{"formula": "CoNb", "sg": "R-3m", "xc": "r²SCAN", "magnetic moment per atom [Bohr magnetons per atom]": 0.12}